TaNb3AsBi3 in Pmm2, no. 25, uniaxially strained by -1.2% along [010] | HSE06 hybrid DFT | density of electronic states g(E) within roughly 0.2 eV on either side of the Fermi level 0.199 states/eV per atom | energy relative to the unstrained structure 1.113 meV/atom | uniaxial stress (+ tensile, − compressive) -1.294 GPa
Ti2CuAl3 in R-3m | r2SCAN meta-GGA | density of electronic states g(E) within roughly 0.2 eV on either side of the Fermi level 0.451 states/eV per atom | spin polarization near EF -38.89 % | largest atomic spin magnetic moment 0.807 μB
Ba2RuRhGe2 in P-4m2 | BEEF-vdW | density of electronic states g(E) within roughly 0.2 eV on either side of the Fermi level 0.678 states/eV per atom
B2 iron monosilicide, at 3 GPa | AM05 | density of electronic states g(E) within roughly 0.2 eV on either side of the Fermi level 0.355 states/eV per atom | mean Fermi velocity ⟨vF⟩ 1.902 10⁵ m/s
MoV2S5Te in P3m1, no. 156 | rVV10 | density of electronic states g(E) within roughly 0.2 eV on either side of the Fermi level 0.399 states/eV per atom | spin polarization near EF -56.29 % | largest atomic spin magnetic moment 0.739 μB
CuTi3 in Pm-3n, no. 223 | HSE06 hybrid DFT (remark: doubtful: the average over energy may be far from the value at the Fermi level itself, and can even change the other way) | density of electronic states g(E) within roughly 0.2 eV on either side of the Fermi level 0.693 states/eV per atom
TiVGe in P4/nmm, +1.2% shear strain between [001] and [110] | r2SCAN meta-GGA | density of electronic states g(E) within roughly 0.2 eV on either side of the Fermi level 0.528 states/eV per atom | Drude plasma energy ħω_p averaged over directions 3.824 eV | direction-averaged ρλ 13.67 10⁻¹⁶ Ω m² | energy relative to the unstrained structure 0.629 meV/atom | τ 1.121 GPa
Ti3SbGa2N2 in P3m1, no. 156 | r2SCAN meta-GGA | density of electronic states g(E) within roughly 0.2 eV on either side of the Fermi level 0.452 states/eV per atom
SnPt2 in I4/mmm, no. 139 | r2SCAN meta-GGA | density of electronic states g(E) within roughly 0.2 eV on either side of the Fermi level 0.335 states/eV per atom | mean Fermi velocity ⟨vF⟩ 10.91 10⁵ m/s | Drude plasma energy ħω_p averaged over directions 7.620 eV | ab-plane unscreened plasma frequency 7.052 eV | Drude plasma frequency for light polarized along c 8.643 eV | direction-averaged ρλ 9.680 10⁻¹⁶ Ω m²
PdNb in P4/mmm, no. 123 | mBEEF | density of electronic states g(E) within roughly 0.2 eV on either side of the Fermi level 0.728 states/eV per atom | mean Fermi velocity ⟨vF⟩ 5.579 10⁵ m/s
Ga2AgHf in P4/mmm, no. 123 | OFR2 | density of electronic states g(E) within roughly 0.2 eV on either side of the Fermi level 0.312 states/eV per atom | mean Fermi velocity ⟨vF⟩ 7.282 10⁵ m/s
Cu3VY2 in R-3m, no. 166 | HSE06 hybrid DFT | density of electronic states g(E) within roughly 0.2 eV on either side of the Fermi level 0.403 states/eV per atom | spin polarization near EF -39.99 % | largest atomic spin magnetic moment 2.950 μB